First-principles data

According to GGA-PBEsol, tetragonal TaVIr2 [P4/mmm] (3:3 superlattice) has an electronic DOS in a window of about ±0.4 eV centered on the Fermi energy of 0.939 states/eV per atom.

According to GGA-PBEsol, TlInSb4 [P6/mmm] (1 + 1 superlattice) has an atomic volume of 27.4 Å^3/atom.

According to MACE-MPA-0 (machine-learned potential), orthorhombic ordered Ta0.5Nb0.5RuCoPt [Pmmm] (1:1 superlattice) has an atomic volume of 14.4 Å^3/atom.

At the r²SCAN level, tetragonal SrAlBi2 [P4/mmm] shows an electronic DOS in a window of about ±0.4 eV centered on the Fermi energy of 0.411 states/eV per atom.

At the GGA-PBEsol level, Pt2Co3Cu3 [R-3m] (2 + 2 superlattice) shows a spin polarisation of the electronic states near the Fermi level of -45.48 % and a largest on-site spin moment of 1.725 μ_B.

According to GGA-PBEsol, Ta2VFe [P4/mmm] has a magnetization M of 0.05 μB per atom.

According to PET-OMAD-S (machine-learned potential), tetragonal LaPtAuZn2 [P4/nmm] (remark: doubtful: it relaxed to a cell whose proportions differ from the given one's by over 8%) has an atomic volume of 19.4 Å^3/atom.

At the RPA@r2SCAN level, cubic Sc2RuCu [Fm-3m] shows a formation enthalpy of -0.45 eV per atom.